{"compound": "Pd2NiSe4", "space_group": "Imma", "system": "neutral Ni-on-Se antisite (next to 2 Ni and 2 Pd), 28-atom cell", "method": "HSEsol", "DOS within ~0.4 eV of EF [states/eV per atom]": 0.334}
{"compound": "La₂BiSbTe₂", "space_group": "P-4m2", "system": "neutral antisite bismuth on the lanthanum sublattice, 24-atom cell, chemical potentials of the pure elements", "method": "r2SCAN", "energy of formation [eV]": 4.7}
{"compound": "Ba4TeSe3", "space_group": "Im-3m", "method": "PBEsol", "remark": "doubtful: the cell and its end members may not have kept one structure", "ΔH_mix relative to BaTe (Pm-3m) and BaSe (Pm-3m) [meV per atom]": 26.67}
{"compound": "(110)-oriented PtPd₄Cu₄ surface", "space_group": "I4/mmm", "system": "11.4 Å thick", "method": "PET-OMat-S (machine-learned potential)", "surface energy per unit area [J/m^2]": 1.5}
{"compound": "(100)-oriented LaTi₂Ga₄ surface", "space_group": "I4/mmm", "system": "3.4 Å thick", "method": "HSE06", "E_vac − EF [eV]": 4.4}
{"compound": "ordered Ga₀.₇₅Al₀.₂₅P₀.₇₅Sb₀.₂₅", "space_group": "Pmm2", "system": "neutral phosphorus self-interstitial, 32-atom cell, chemical potentials of the pure elements", "method": "r2SCAN", "energy of formation [eV]": 3.3}
{"compound": "Hf₁₈BiSi₁₁", "space_group": "Amm2", "method": "r2SCAN", "DOS within ~0.4 eV of EF [states/eV per atom]": 0.585}
{"compound": "Mg₄Bi₃", "space_group": "I-43d", "method": "optB86b-vdW", "DOS within ~0.4 eV of EF [states/eV per atom]": 0.500}
{"compound": "MgAlGaHfO₆", "space_group": "R3", "method": "RPA@r²SCAN", "ΔH_mix relative to MgGa₂HfO₆ (R3) and MgAl₂HfO₆ (R3) [meV per atom]": 3.783}
{"compound": "CsFeS₂O₈", "space_group": "P-3", "system": "neutral sulfur monovacancy, 36-atom cell, chemical potentials of the pure elements", "method": "HSE06", "remark": "not the ground state", "energy of formation [eV]": 9.9}
{"compound": "In2Ga3P4Sb", "space_group": "Cm", "system": "Si substituting for P (site 4 of 4), 1 in 12", "method": "GAM", "substitutional energy [eV]": 0.9}
{"compound": "Nb₃Cr₅N₄", "space_group": "P4mm", "system": "vanadium substitutional on chromium (site 2 of 5), on 1 of 20 sublattice sites", "method": "r2SCAN", "remark": "doubtful", "DOS within ~0.4 eV of EF [states/eV per atom]": 0.313, "spin polarization near the Fermi level [%]": -13.97, "total spin magnetic moment of the cell [μB]": 5.991, "max. atomic spin moment ms [μB]": 2.496}
{"compound": "TaNb₂Ir", "space_group": "P4₂/mmc", "system": "neutral interstitial nitrogen atom, simulation box of 32 atoms", "method": "PBEsol", "DOS within ~0.4 eV of EF [states/eV per atom]": 0.675}
{"compound": "Al₅NP₃As", "space_group": "Imm2", "method": "HSE06", "electron band mass [m_0]": 0.33}
{"compound": "ordered InP₀.₅As₀.₂₅Sb₀.₂₅", "space_group": "I-4", "system": "silicon substitutional on phosphorus (site 1 of 2), on 1 of 10 sublattice sites", "method": "LDA", "remark": "doubtful: it includes the strain energy of another functional's geometry", "substitutional energy [eV]": 1.4}
{"compound": "Sc8FeCu2", "space_group": "C2/m", "method": "PBEsol+DMFT", "largest local d moment surviving at long times in the paramagnet [μB]": 0.106, "largest equal-time local magnetic moment of any d shell [μB]": 1.711, "ratio of the quasiparticle effective mass to the band mass": 1.019}
{"compound": "Hf₃Rh₂PdAl₃", "space_group": "P31m", "method": "HSE06", "DOS within ~0.4 eV of EF [states/eV per atom]": 0.356}
{"compound": "HoOH", "space_group": "F-43m", "system": "nitrogen substitutional on oxygen, dopant: N, 12.5%", "method": "r²SCAN+SOC", "remark": "doubtful", "total spin magnetic moment of the cell [μB]": 30.63, "max. atomic spin moment ms [μB]": 3.812, "magnitude of the largest atomic orbital magnetic moment [μB]": 0.976}
{"compound": "VMo", "space_group": "Pm-3m", "method": "rMS-RPBEl", "DOS within ~0.4 eV of EF [states/eV per atom]": 0.867}
{"compound": "LaPd₂GaGe", "space_group": "P4/nmm", "method": "r2SCAN", "volume [Å³ per atom]": 19}
{"compound": "Hf2AlC MAX phase", "space_group": "P63/mmc", "system": "(10-10) surface, 14.0 Å film", "method": "HSE06", "remark": "doubtful: it includes the strain energy of another functional's geometry", "surface energy per unit area [J/m^2]": 2.6}
{"compound": "Sr₈Pd₅Au", "space_group": "I-4", "system": "potassium substitutional on strontium (next to 1 Au and 2 Pd), on 1 of 16 sublattice sites", "method": "r2SCAN", "cell length a [Å]": 9.435, "lattice constant c [Å]": 9.390, "mean dopant–neighbour distance over the 3 closest atoms [Å]": 3.203, "relative change in volume per atom [%]": 0.081}
{"compound": "(110)-oriented MoCo₃Al₂ surface", "space_group": "P4/mmm", "system": "5.8 Å thick", "method": "HSE06", "remark": "doubtful: it includes the strain energy of another functional's geometry", "surface energy per unit area [J/m^2]": 2.9}
{"compound": "(110)-oriented CoCrO₄ surface", "space_group": "Cmcm", "system": "4.5 Å thick", "method": "HSE06", "max. atomic spin moment ms [μB]": 2.692}
{"compound": "CaPd₃Ti₄O₁₂", "space_group": "Im-3", "method": "PBEsol+U", "calculated largest gap near EF [eV]": 0.671, "calculated highest occupied to lowest unoccupied eigenvalue gap [eV]": 0.671}
{"compound": "Ti₄AuC₂Sb", "space_group": "P-6m2", "system": "neutral antisite gold on the antimony sublattice, 32-atom cell, chemical potentials of the pure elements", "method": "MACE-MPA-0 (machine-learned potential)", "energy of formation [eV]": -0.3}
{"compound": "(110)-oriented In₂GaTe₃ surface", "space_group": "I4/mmm", "system": "9.1 Å thick", "method": "PET-OMAD-S (machine-learned potential)", "surface energy per unit area [J/m^2]": 0.2}
{"compound": "NaGeP", "space_group": "P6₃mc", "system": "neutral interstitial hydrogen atom, simulation box of 24 atoms", "method": "r2SCAN", "calculated largest gap near EF [eV]": 0.921, "calculated highest occupied to lowest unoccupied eigenvalue gap [eV]": 0.000}
{"compound": "cinnabar (HgS)", "system": "rhenium substitutional on mercury, on 1 of 12 sublattice sites", "method": "PBEsol+SOC", "remark": "doubtful: the moment doesn't fit the electron count, so bands are partly filled on this k-mesh", "total spin magnetic moment of the cell [μB]": 0.787, "max. atomic spin moment ms [μB]": 0.575, "magnitude of the largest atomic orbital magnetic moment [μB]": 0.013}
{"compound": "(111)-oriented Cu₂P surface", "space_group": "Fm-3m", "system": "15.6 Å thick", "method": "TM", "DOS within ~0.2 eV of EF [states/eV per atom]": 0.445}
{"compound": "(100)-oriented BeZn₂SSe₂ surface", "space_group": "Imm2", "system": "3.8 Å thick", "method": "HLE17", "calculated lowest direct band-gap energy E_dir [eV]": 3.697}
{"compound": "Pd₂NiAu", "space_group": "P4/mmm", "system": "lithium substitutional on gold, on 1 of 8 sublattice sites", "method": "r2SCAN", "DOS within ~0.4 eV of EF [states/eV per atom]": 0.781, "total spin magnetic moment of the cell [μB]": 11.83, "max. atomic spin moment ms [μB]": 1.037}